Simulation summary

Formula	System	Functional	Remark	Equilibrium charge state over the entire bandgap of amorphous In₂O₃ [e]
In-site Hf near the a-HfO₂/a-In₂O₃ interface	d = 6.6 Å from interface 1 into a-In₂O₃, local coordination 6 × O	TASK	one site in one model; shallow levels aren't counted	1